## clean ruthenium (0001) surface, reaction [C6H17N2Si]* + RuCp2 → C5H5* + [C6H17N2Si]Ru(C5H5)* (RuCp2 = bis(cyclopentadienyl)ruthenium) at a full inhibitor layer of bis(dimethylamino)dimethylsilane (bound by SiMe2(NMe2)2 → SiC6H17N2* + ½ H2; 1.9 per nm²), surface cell area 1.57 nm²
r²SCAN+rVV10 results
remark: not checked against measurements; an unconfirmed saddle
transition-state energy relative to the separated reactants: 1.72 eV
activation energy from the adsorbed state: 2.50 eV

## a-SiO<sub>2</sub> with a surface OH coverage of 4.1 per nm², reaction O-H* + Ru(tmm)(CO)3 → O-Ru(CO)3(tmm·H)* (Ru(tmm)(CO)3 = tricarbonyl(trimethylenemethane)ruthenium) at a full inhibitor layer of 2,2,6,6-tetramethyl-3,5-heptanedione (enol) (bound by Hthd + OH* → C11H19O2* + H2O; 1.4 per nm²), less one molecule per cell,, surface cell area 1.45 nm²
HSE06-D3(BJ)//r²SCAN+rVV10 results
remark: not checked against measurements; one patch of a glass that a learned potential made; the slab has a lower form
transition-state energy relative to the separated reactants: 0.30 eV
activation energy from the adsorbed state: 1.14 eV
inhibitor-induced shift in transition-state energy (inhibited minus uninhibited surface, each at its best site): 0.18 eV
E(adsorbed products) − E(separated reactants): -0.87 eV

## clean tungsten (110) surface, reaction HfCp(NMe2)3 → Hf(C5H5)(NMe2)2* + NMe2* (HfCp(NMe2)3 = (cyclopentadienyl)tris(dimethylamido)hafnium) at a full inhibitor layer of 1-hexyne (bound by BuCCH → C6H9* + ½ H2; 5.4 per nm²), surface cell area 1.48 nm²
optB88-vdW//r²SCAN+rVV10 results
remark: not checked against measurements; from a constrained structure, not a true saddle
transition-state energy relative to the separated reactants: 9.10 eV
activation energy from the adsorbed state: 9.93 eV
inhibitor-induced shift in transition-state energy (inhibited minus uninhibited surface, each at its best site): 11.33 eV

## a-Al<sub>2</sub>O<sub>3</sub> with a surface OH coverage of 7.2 per nm², reaction Mo(MeCp)(CO)2(NO) → Mo(MeCp)(CO)(NO)* + CO (Mo(MeCp)(CO)2(NO) = dicarbonyl(methylcyclopentadienyl)(nitrosyl)molybdenum) at a full inhibitor layer of acetylacetone (enol) (bound by Hacac + OH* → C5H7O2* + H2O; 3.6 per nm²), less one molecule per cell,, surface cell area 1.11 nm²
optB88-vdW//r²SCAN+rVV10 results
remark: not checked against measurements; one patch of a glass that a learned potential made; the slab has a lower form
transition-state energy relative to the separated reactants: 1.20 eV
activation energy from the adsorbed state: 2.06 eV
inhibitor-induced shift in transition-state energy (inhibited minus uninhibited surface, each at its best site): 1.16 eV
E(adsorbed products) − E(separated reactants): 1.05 eV
ΔE, separated reactants → separated products: 1.22 eV

## β-Si<sub>3</sub>N<sub>4</sub>(10-10) surface with 4.5 NH<sub>2</sub> groups and 4.5 NH groups per nm², etch step (*N)3Si(NH2) + HF(g) + HF(g) → (*N)2SiF(NH2) + *NH + HF(g) (HF breaking the Si-N back bond, with a second HF as the proton's relay), cell area 1.32 nm²
r²SCAN+rVV10 results
remark: this method missed its lab check on barriers; a higher saddle may lie on the way; a lower path may exist; the saddle covers only a later part of the step
transition-state energy relative to the separated reactants: 0.04 eV

## a-HfO<sub>2</sub> with a surface OH coverage of 6.7 per nm², reaction O-H* + HfI4 → O-HfI3* + HI at a full inhibitor layer of acetylacetone (enol) (bound by Hacac + OH* → C5H7O2* + H2O; 3.3 per nm²), surface cell area 1.19 nm²
HSE06-D3(BJ)//r²SCAN+rVV10 results
remark: not checked against measurements; a surface atom is drawn up, over an unknown barrier; an unconfirmed saddle; one patch of a glass that a learned potential made
transition-state energy relative to the separated reactants: 0.31 eV
activation energy from the adsorbed state: 1.13 eV
inhibitor-induced shift in transition-state energy (inhibited minus uninhibited surface, each at its best site): 2.92 eV